Calculated properties

NbRu₃B (Pm-3m) by PBE => formation energy -0.27 eV per atom
Ba₃Ag₂AuBi₃ (P-62m) by r²SCAN => formation energy -0.84 eV per atom
CsZr₂Se₆ (Immm) by r²SCAN => formation energy -1.36 eV per atom
AgClF₄ (I4/mcm) by r²SCAN => formation energy -0.86 eV per atom
CsV2As2 (I4/mmm), no spin by r2SCAN+rVV10 => formation energy -0.50 eV per atom
ScBeSi (I41md) by r²SCAN => formation energy -0.61 eV per atom
CsCu₂Se₂ (I4/m) by r²SCAN => formation energy -0.58 eV per atom
ZnTc2O6 (P42/mnm) by r²SCAN => formation energy -1.57 eV per atom